ordered Cd0.4Hg0.2Zn0.4Se (R3m), (11-20) face, d_slab = 6.3 Å by HSE06 -> surface energy 0.29 J/m2
Pb5S3Te2 (R-3m), (010) surface, 4.3 Å film by SOGGA (remark: doubtful: it includes the strain energy of another functional's geometry) -> surface energy 0.26 J/m2
CaCu8As4 (I4/m), (101) surface, 3.6 Å film by PBEsol -> surface energy 1.03 J/m2
PbFCl-type BaFI, (100) face, d_slab = 11.5 Å by PET-OMAD-S (machine-learned potential) -> surface energy 0.32 J/m2
LaIrAl3 (I4mm), (100) face, d_slab = 4.3 Å by LDA (VWN) (remark: doubtful: it includes the strain energy of another functional's geometry) -> surface energy 1.44 J/m2
La4RuIr (Cmmm), (100) face, d_slab = 4.7 Å by r2SCAN+SOC (remark: doubtful: it includes the strain energy of another functional's geometry) -> surface energy 0.82 J/m2
Sc2ZrO (P63/mmc), (11-20) surface, 7.9 Å film by MACE-MPA-0 (machine-learned potential) -> surface energy 1.46 J/m2
CaMgIn (P-62m), (10-10) face, d_slab = 6.9 Å by SG4 (remark: doubtful: it includes the strain energy of another functional's geometry) -> surface energy 0.92 J/m2
Y4Au3Zn (P4/mmm), (110) surface, 10.1 Å film by r²SCAN -> surface energy 1.09 J/m2
MoCo3 (Pmmn), (100) surface, 8.0 Å film by optPBE-vdW (remark: doubtful: it includes the strain energy of another functional's geometry) -> surface energy 2.70 J/m2
ordered In0.5Al0.5P0.5Sb0.5 (R3m), (11-20) face, d_slab = 8.4 Å by HSE06 (remark: doubtful: it includes the strain energy of another functional's geometry) -> surface energy 0.33 J/m2
Ta3WRu2 (Imma), (001) face, d_slab = 20.1 Å by PBEsol -> surface energy 3.02 J/m2